Calculated properties

- SiHBr2/C54-TiSi2(131) (Si/Ti-terminated, axis convention a < b < c): rev-vdW-DF2 (remark: some starts fell apart, so it may be short-lived) shortest adsorbate-to-substrate Br–Ti bond distance 2.51 Å, shortest adsorbate-to-substrate Si–Ti bond distance 2.53 Å, minimum Si-Si bond length between adsorbate and surface 2.84 Å, maximum Br-Si bond length within the adsorbate 2.62 Å, intra-adsorbate Si–H bond length 1.50 Å